Bi2Sc3SbO12 [P2/c], gap: HSE06, wavelength: 589, thickness: 500
functional: r2SCAN with spin-orbit coupling, by independent particles and with the shift to HSE06's gap, at 589 nm
n(589 nm) with SOC (for ħω < direct Eg): 2.21
birefringence at 589 nm (if below the direct band gap, with SOC): 0.085

HfW3Cl10 [C2/m], gap: G0W0, wavelength: 589, thickness: 500
functional: r2SCAN with spin-orbit coupling, by independent particles and with the shift to G0W0's gap, at 589 nm
n(589 nm) with SOC (for ħω < direct Eg): 2.08
birefringence at 589 nm (if below the direct band gap, with SOC): 0.014